First-principles data

When CsRb₃Hg₂Pb₂ in Pm, no. 6 is calculated with r2SCAN, the mean Bader charge (Cs) is 0.66 e, the mean Bader charge (Rb) is 0.70 e, the mean Bader charge (Hg) is -0.54 e and the mean Bader charge (Pb) is -0.85 e. When Au₄ZnGa₂ in R-3m, no. 166 is calculated with r2SCAN, the electrons per atom (filled shells, Ga 4p) is 2.6 and the band centre from the Fermi level (filled shells, Ga 4p) is -4.12 eV. We ran r2SCAN on Zr₃Au₄ in I4/mmm, no. 139 (remark: metallic, and in good metals electrons carry most of the heat) and found that its bulk over shear modulus is 2.51, its longitudinal sound speed is 4.18 km/s, its transverse sound speed is 2.13 km/s, its mean sound speed is 2.39 km/s, its Debye temperature is 265 K and its minimum lattice thermal conductivity is 0.65 W/(m K). When Zn3BeTe4 in I-42m is calculated with r²SCAN+rVV10, the elastic constant (C11) is 79.9 GPa, the elastic constant (C12) is 41.7 GPa, the elastic constant (C13) is 41.7 GPa, the elastic constant (C33) is 79.3 GPa, the elastic constant (C44) is 37.7 GPa and the elastic constant (C66) is 37.9 GPa. When Na₂ZnPtO₄ in P2/m, no. 10 is calculated with r2SCAN, the energy above hull is 19 meV/atom, the cohesive energy is 3.98 eV/atom, the density is 7.03 g/cm³ and the formation energy with spin-orbit coupling is -1.403 eV/atom. We ran r²SCAN+U on Y₂MgVO₆ in C2/m, no. 12 and found that its energy of formation is -3.33 eV/atom. When tantalum disilicide (TaSi₂) in I4/mmm, no. 139 is calculated with r2SCAN, the absorption of a small sphere in water (400 to 700 nm) is 10 μm²/μm³ and the absorption of a small sphere in water (700 to 1350 nm) is 6.5 μm²/μm³. We ran r2SCAN on Au-197 Mossbauer data on MgPdAuGa in F-43m, no. 216 and found that its quadrupole splitting (Au) is 0.00 mm/s. We ran r2SCAN on PmTbS₃ in Pnma, no. 62 and found that its electron density of states mass is 0.39 m_e, its effective density of conduction states at 300 K is 6.1e+18 per cm³, its distance to the next conduction band is 0.62 eV, its hole mass is 0.92 m_e, its hole density of states mass is 2.1 m_e and its effective density of valence states at 300 K is 7.9e+19 per cm³. When Ti₃Nb₂Mo₃ in Immm, no. 71 is calculated with r2SCAN, the interband ε2 (3 eV) is 17 and the interband ε2 (5 eV) is 14. When Am2CrGa6 in Fm-3m is calculated with r2SCAN, the magnetisation is 0.67 T and the spin polarisation at Fermi level is 25 %. When silver trifluoride (AgF₃) in Pnma, no. 62 is calculated with r2SCAN, the bulk over shear modulus is 0.90, the longitudinal sound speed is 2.86 km/s, the transverse sound speed is 1.91 km/s, the mean sound speed is 2.09 km/s, the Debye temperature is 249 K and the minimum lattice thermal conductivity is 0.60 W/(m K). We ran r2SCAN on Tl₃HSe₂O₈ in C2/m, no. 12 and found that its mean electron mass is 1.30 m_e. When Zr₃Co₈Au in P3m1, no. 156 is calculated with r2SCAN, the volume is 13.7 Å³/atom. When Li2AgBiBr6 in C2 is calculated with r²SCAN+rVV10, the mean Bader charge (Li) is 0.91 e, the mean Bader charge (Ag) is 0.54 e, the mean Bader charge (Bi) is 1.50 e and the mean Bader charge (Br) is -0.64 e. We ran r2SCAN on TiTaGe₂Sb₂ in P4mm, no. 99 and found that its energy of formation is -0.34 eV/atom.